Crystal; System; Method; a-axis lattice constant [Å]; Mean dopant–neighbour distance over the 6 closest atoms [Å]; ΔV_atom/V_atom [%]
rocksalt hafnium carbide; point defect Sn_Hf, 1 out of 16; DFT-r2SCAN; 4.642; 2.358; 0.484